DFT results

Q: What does DFT-r2SCAN give for K2(NO2)(NO3) (space group P21/m)?
A: The hole self-trapping energy is 1.49 eV and the depth of the self-trapped hole's level is 3.07 eV.

Task: estimate the DFT-r2SCAN result for tetragonal K3Mg3H2F7 (space group P4/mmm).
Answer: hole self-trapping energy 0.67 eV and depth of the self-trapped hole's level 3.20 eV

Task: estimate the DFT-r2SCAN result for monoclinic NaLa(O2)2 (space group Pc).
Answer: hole self-trapping energy 1.29 eV, depth of the self-trapped hole's level 2.63 eV and depth of the level of a hole self-trapped on O 2.63 eV

Task: estimate the DFT-r2SCAN result for brannerite-type ZnV2O6.
Answer: hole self-trapping energy 0.04 eV and depth of the self-trapped hole's level 0.65 eV

Q: What does r²SCAN+rVV10 give for tetragonal ordered RbMgBr0.5Cl2.5 (space group P4/mmm)?
A: The hole self-trapping energy is 0.25 eV and the depth of the self-trapped hole's level is 1.19 eV.

Q: What does r²SCAN+rVV10 give for triclinic NaAgP6O16 (space group P1)?
A: The hole self-trapping energy is 0.97 eV and the depth of the self-trapped hole's level is 2.03 eV.

Q: What does DFT-r2SCAN give for tetragonal Pb2ZrO4 (space group P42/mbc)?
A: The hole self-trapping energy is 0.22 eV and the depth of the self-trapped hole's level is 0.96 eV.

Q: What does DFT-r2SCAN give for cubic Na2MoO4 (space group Fd-3m)?
A: The hole self-trapping energy is 0.64 eV, the depth of the self-trapped hole's level is 1.63 eV and the depth of the level of a hole self-trapped on O is 1.63 eV.

Task: estimate the DFT-r2SCAN result for triclinic Pb2Si15O32 (space group P1).
Answer: hole self-trapping energy 0.88 eV and depth of the self-trapped hole's level 2.30 eV

Q: What does r²SCAN+rVV10 give for orthorhombic K2SnCl4·H2O (space group Pnma)?
A: The hole self-trapping energy is 1.09 eV and the depth of the self-trapped hole's level is 2.42 eV.

Q: What does DFT-r2SCAN give for monoclinic ordered In0.5Ga1.5O3 (space group Cm)?
A: The hole self-trapping energy is 0.67 eV and the depth of the self-trapped hole's level is 1.75 eV.

Task: estimate the DFT-r2SCAN result for vacancy-ordered double perovskite Cs2TeCl6 (space group Fm-3m).
Answer: hole self-trapping energy 0.59 eV and depth of the self-trapped hole's level 1.38 eV

Q: What does DFT-r2SCAN give for monoclinic LaVO4 (space group P21/c)?
A: The hole self-trapping energy is 0.48 eV and the depth of the self-trapped hole's level is 1.66 eV.

Q: What does DFT-r2SCAN give for monoclinic LiCuAl2S4 (space group P21) (remark: no self-trapped carrier was found)?
A: The hole self-trapping energy is 0.00 eV.

Task: estimate the r²SCAN+rVV10 result for orthorhombic B2ONF (space group Cmcm).
Answer: hole self-trapping energy 0.18 eV and depth of the self-trapped hole's level 0.68 eV

Task: estimate the DFT-r2SCAN result for monoclinic RbNaLiTlF6 (space group P21).
Answer: hole self-trapping energy 1.89 eV and depth of the self-trapped hole's level 4.41 eV